DFT results

CaCu₄P₂ [R3̄m], substitutional Pb impurity at the Cu site (6-fold site), 1 in every 16 substituted
functional: DFT-r2SCAN
density of states within about 0.4 eV of the Fermi energy: 0.171 states/eV per atom

Pt₄CoNi₃Ga₄ [P1̄]
functional: DFT-HSE06
density of states within about 0.4 eV of the Fermi energy: 0.250 states/eV per atom
DOS spin polarization near EF: -0.89 %
largest local spin magnetic moment μ_spin: 2.218 Bohr magnetons

LaPrMo₄Si₄C₂ [I4/mmm]
functional: DFT-PBEsol
density of states within about 0.4 eV of the Fermi energy: 0.525 states/eV per atom
energy of mixing ΔE_mix (reference states: LaMo₂Si₂C and PrMo₂Si₂C, both in space group P4/mmm): 0.036 meV per atom

Ni7GeSb2P2 [I4/mmm], As substituting for Ge, 1 in 4
functional: r²SCAN+SOC
density of states within about 0.4 eV of the Fermi energy: 0.448 states/eV per atom

CaTaAs₂ [R3̄m], substitutional La impurity at the Ca site, 1 in every 7 substituted
functional: optB88-vdW
density of states within about 0.4 eV of the Fermi energy: 0.466 states/eV per atom

WMoP2Sb2 [Cm]
functional: revTPSS
density of states within about 0.4 eV of the Fermi energy: 0.283 states/eV per atom

FeCo₂NiSe₆ [R3], neutral native Se interstitial, 30 atoms per supercell
functional: TM
density of states within about 0.4 eV of the Fermi energy: 0.613 states/eV per atom

Sc₂Ga₂Al [P4/mbm], neutral vacancy on the Ga sublattice, 30 atoms per supercell
functional: HISS
density of states within about 0.4 eV of the Fermi energy: 0.335 states/eV per atom